Simulation summary

Q: What does rev-vdW-DF2//r²SCAN+rVV10 give for SiH3(NMe2) adsorbed on Si(100)-(2×1), with one H on each dimer atom (not dissociated, surface concentration 0.85E14 cm-2) (remark: not checked against measurements)?
A: The adsorption energy (negative if bound) is -0.36 eV.

Task: estimate the r²SCAN ΔSCF result for F incorporated on the O sublattice in sinoite (Si2N2O) (charge -1, atom: N with 3 Si at 1.70 to 1.94 Å, 2.6 Å from the defect) (remark: such values missed their lab check).
Answer: EB(N 1s) − EB(N 1s, perfect crystal) -1.39 eV, initial-state contribution to the N 1s core-level shift relative to the perfect crystal -1.08 eV and final-state term of the N 1s CLS (referenced to the defect-free bulk) -0.31 eV

Task: estimate the TASK on r²SCAN geometries result for 1.0×10²¹ cm⁻³ Ga-doped SiC (polytype 4H, P63mc, Si-site dopant fraction 2.08%) (uncharged dopants in a regular array, each on a hexagonal site next to 4 carbon atoms, r2SCAN lattice as before doping, 3m symmetry at the dopant, SOC ignored) (remark: the same calculation in HSE06 missed its lab check; another form is close in energy, and other methods may prefer it).
Answer: m*_opt along c (rigid-band model of the undoped host at the same hole density) 0.942 m_e and optical (conductivity) effective mass of holes normal to the c axis (undoped host, RBA, same carrier density) 1.07 m_e

Task: estimate the ωB97M-V//ωB97X-D3(BJ) result for an intermediate of the gas-phase oxidative addition RhCl(PF3) + SiH4 → RhH(SiH3)Cl(PF3) (triplet, with both the old and the new bonds) (remark: not checked against measurements).
Answer: H − H(separated reactants) at 298 K -58.3 kJ/mol

Task: estimate the rev-vdW-DF2 result for the reaction MoO(PhEt)* → Mo(PhEt)* + O* on Mo(321) (PhEt: ethylbenzene) (remark: this method puts whole depositions too far uphill).
Answer: energy of reaction with all species adsorbed separately 0.08 eV

Task: estimate the r²SCAN+rVV10 on rescaled rev-vdW-DF2 geometries result for a substitutional Si impurity at a lattice site 2.2 Å beneath the (110) surface of W (remark: the same calculation in rev-vdW-DF2 missed its lab check on pure metals).
Answer: Si_W defect formation energy with chemical potentials from solid Si and solid W 0.68 eV and ΔE_seg (this site minus the equivalent site at 4.4 Å depth) 0.15 eV

Task: estimate the RPBE on r²SCAN geometries result for Mo on Cu's site in amorphous Cu50Ta50 (mean over sites) (remark: not checked against measurements; a learned potential made the glass; only 1 site gave a value; sites were chosen for an easy hop of the host's atom).
Answer: activation barrier for a jump into an adjacent vacant Cu site 0.95 eV

Q: What does ωB97M-V/SMD//B3LYP-D4 give for the reaction Ti(OH)3-OTi(OH)3 + HO2⁻ (aq, Ti-O cleavage, anion O-O bond kept, TiO2 cluster model) (3 additional explicit waters, etchant concentration 1 mol L⁻¹, via initial coordination of the entering ligand to the metal, not the lowest route located) (remark: this method missed its lab check; the metal has fewer neighbors than in many solids, so may react far more easily than its film; the metal may hold too few waters; ωB97M-V's barriers on metals are below measured ones; forms with a further bridge, which can be much lower, were left out)?
A: The ΔG‡ at 25 °C (maximum rise in G from the reactants or any prior minimum) is 51.5 kJ/mol.

Task: estimate the B3LYP-D4/C-PCM result for aqueous-phase rupture of the Si–O linkage by H2O, facilitated by H3PO4, in gallium silicate modeled as the cluster Si(OH)3-OGa(OH)2(H2O) (3 additional explicit water molecules, 1 M etchant, associative mechanism) (remark: this method missed its lab check; the metal has fewer neighbors than in many solids, so may react far more easily than its film; the metal may hold too few waters; forms with a further bridge, which can be much lower, were left out).
Answer: Gibbs free energy at 25 °C of the upper point relative to the lower point (points taken from the ωB97M-V barrier) 92.8 kJ/mol

Task: estimate the RPBE//rev-vdW-DF2 result for the reaction Hf(N(CH3)2)2* → Hf(N(CH3)2)* + N(CH3)2* on Si-terminated HfSi(210) (axes b < c < a) (remark: this method puts whole depositions too far uphill).
Answer: energy of reaction with all species adsorbed separately 0.94 eV

Task: estimate the rev-vdW-DF2 with HSE06 band edges result for Ba incorporated on the Si sublattice in 3C-SiC [F-43m] (atoms exchanged with reservoirs of the pure elements) (remark: not converged with the cell's size; not checked against measurements).
Answer: energy of defect formation with the Fermi level at the gap centre 9.32 eV and equilibrium charge state for a mid-gap Fermi level 1 e

Task: estimate the PBE0-D3(BJ) on r²SCAN+rVV10 geometries result for the reaction Si-H + HCl → Si-Cl + H2 of one molecule with one Si-H bond in a-SiC:H with 42 at.% H (modeled as Si40C44H60) (one representative site, reacting bond 1.48 Å, attacked Si coordinated by H (1.48 Å) and 3 C (1.85, 1.87, 1.89 Å), leaving H by 1 Si) (remark: not checked against measurements; the glass is a bond-switching model).
Answer: pre-reaction complex (PRC) formation energy from the free gas molecule and the empty glass host -0.01 eV

Q: What does harmonic transition-state theory on r²SCAN+rVV10//rev-vdW-DF2 give for CN* dissociation to C* and N* on the Al/Co termination of CoAl(110) (remark: the same calculation in rev-vdW-DF2 missed its lab check on barriers; the slab's lower magnetic state isn't used)?
A: The log10 of the forward rate constant in s⁻¹ at 200 °C is -9.2, the log10 of the forward rate constant in s⁻¹ at 300 °C is -5.4, the log10 of the forward rate constant in s⁻¹ at 400 °C is -2.7 and the log10 of the reverse reaction rate per site in s⁻¹ at unit coverages and 300 °C is -5.0.

Task: estimate the LAK on r²SCAN geometries result for a Zn atom (bonded to 4 O; 2.83 Å from the defect) at an O vacancy holding one H (charge +1; as H on metal; the missing O was bonded to 2 In and 2 Zn; nearest metals In at 1.9 Å, In at 2.4 Å, Zn at 2.8 Å, Zn at 2.8 Å and Zn at 3.0 Å) in InGaZnO4 quenched into the amorphous state at 270 K ps⁻¹ (remark: such values missed their lab check; a learned potential made the glass; the sign means little, as η is near 1).
Answer: nuclear quadrupole coupling constant C_Q of ⁶⁷Zn 8.7 MHz

Task: estimate the transition-state theory with Eckart tunneling on PW6B95-D3(BJ)//ωB97X-D3(BJ) result for the gas-phase reaction HfCpCl3 + SiH3NHSiH3 → Hf(N(SiH3)2)Cl3 + CpH (second reactant: a molecular model of an imide bridge; surface modeled: silicon nitride) (remark: not checked against measurements; another of the model's groups binds in the highest saddle, which may lie too low).
Answer: log10 of the bimolecular rate constant in cm³/(molecule·s) at 100 °C (high-pressure limit) -32.9, log10 of the bimolecular rate constant in cm³/(molecule·s) at 200 °C (high-pressure limit) -29.5, log10 of the bimolecular rate constant in cm³/(molecule·s) at 300 °C (high-pressure limit) -27.2 and log10 of the bimolecular rate constant in cm³/(molecule·s) at 400 °C (high-pressure limit) -25.6

Task: estimate the DFT-r2SCAN result for an O atom (neighbours Ga at 1.85 Å (which has 4 O), Ga at 1.88 Å (3 O), Zn at 1.98 Å (4 O); 2.8 Å from the defect) at an O vacancy (charge +1; the missing O was bonded to 3 Ga; nearest metals Ga at 1.6 Å, Ga at 1.9 Å, Ga at 2.1 Å, Zn at 3.2 Å and Ga at 3.2 Å) in amorphous oxide of Ga and Zn in the atomic ratio 2:1 (remark: a learned potential made the glass; this form is never the stable one in HSE06).
Answer: integrated s spin density within the atom's PAW sphere 0.007 electrons and p contribution to the atom's net spin in its projector augmented-wave (PAW) sphere 0.072 electrons